## amorphous InGaZnO₄, Zn atom (bonded to 4 O; 2.83 Å from the defect) at an O vacancy (charge 0; the missing O was bonded to 1 In and 3 Zn; nearest metals Zn at 1.6 Å, In at 1.7 Å, Zn at 1.8 Å, Zn at 2.8 Å and Zn at 3.3 Å)
r2SCAN results
remark: not checked against measurements; a learned potential made the glass; includes a lasting rearrangement of the glass; with the core hole its sign may differ
initial-state Zn 1s binding-energy shift (relative to its element's mean in the defect-free film): 0.11 eV
initial-state Zn 1s binding-energy shift (relative to the same atom without the defect): -0.01 eV